Simulation summary

Task: estimate the r²SCAN+rVV10 result for tetragonal Al$_{2}$TeSe$_{4}$ (space group #87).
Answer: C$_{11}$ 55.6 GPa, C$_{12}$ -3.0 GPa, C$_{13}$ 15.0 GPa, C$_{33}$ 95.4 GPa, C$_{44}$ 23.2 GPa and C$_{66}$ 19.9 GPa

Task: estimate the DFT (r2SCAN) result for trigonal YAgAu$_{2}$Al$_{2}$ intermetallic (space group #164).
Answer: mean net atomic charge of Y from Bader analysis 1.82 e, mean net atomic charge of Ag from Bader analysis -0.42 e, mean net atomic charge of Au from Bader analysis -2.28 e and mean net atomic charge of Al from Bader analysis 1.58 e

Q: What does r²SCAN+rVV10 give for Pd3AuTe8 (space group C2/m)?
A: The D(E$_{F}$) with spin-orbit interaction is 0.56 per eV per atom.

Q: What does DFT (r2SCAN) give for tetragonal La$_{2}$AgAu$_{4}$Ga$_{3}$ intermetallic (space group #115)?
A: The mean net atomic charge of La from Bader analysis is 1.68 e, the mean net atomic charge of Ag from Bader analysis is -0.14 e, the mean net atomic charge of Au from Bader analysis is -1.03 e and the mean net atomic charge of Ga from Bader analysis is 0.31 e.

Q: What does DFT (r2SCAN) give for cubic calcium osmium hydride Ca$_{2}$OsH$_{6}$ (space group #225)?
A: The B/G is 1.41, the longitudinal wave speed c$_{L}$ is 5.02 km s⁻¹, the transverse elastic wave velocity v$_{t}$ is 3.03 km s⁻¹, the average sound speed v$_{avg}$ is 3.35 km s⁻¹, the Debye temperature is 457 K and the minimum phonon thermal conductivity is 1.3 W/m·K.

Task: estimate the hybrid DFT (HSE06) result for orthorhombic RbDy$_{2}$CuSeS$_{3}$ (space group #63) (remark: 4f levels left out).
Answer: computed E$_{g}$ 1.72 eV

Q: What does r²SCAN+U give for tetragonal Li$_{5}$NiOF$_{5}$ (space group #123)?
A: The energy separation to the next valence band of the same spin is 0.79 eV.

Task: estimate the r²SCAN+rVV10 result for triclinic C$_{8}$H$_{8}$ClCuN$_{2}$ (space group #2).
Answer: avg. Bader vol. (N) 13.2 Å^3, avg. Bader vol. (H) 6.2 Å^3, avg. Bader vol. (Cu) 21.0 Å^3, avg. Bader vol. (C) 9.8 Å^3 and avg. Bader vol. (Cl) 32.5 Å^3

Q: What does r²SCAN+rVV10 shifted to the HSE06 gap give for rhombohedral Bi$_{6}$AtO$_{12}$ (space group #148)?
A: The RI at 589 nm (polarization ⊥ c) is 2.36 and the refractive index at 589 nm for light polarized along c is 2.41.

Task: estimate the DFT (r2SCAN) result for rhombohedral Ca$_{2}$Ni$_{16}$Ga intermetallic (space group #160).
Answer: product of resistivity and electron mean free path along the least favourable axis 18.4 ×10⁻¹⁶ Ω m² and degree of spin polarization of the current 67 %

Q: What does r²SCAN+rVV10 give for tetragonal PuNBr (space group #129)?
A: The effective DOS N$_{v}$ (T = 300 K) is 1.8e+20 per cm³, the energy separation to the next valence band of the same spin is 0.00 eV and the absolute energy difference between the majority- and minority-spin VBMs is 1.33 eV.

Q: What does DFT (r2SCAN) give for hexagonal ThGaAl intermetallic (space group #187)?
A: The D(E$_{F}$) with spin-orbit interaction is 0.15 per eV per atom.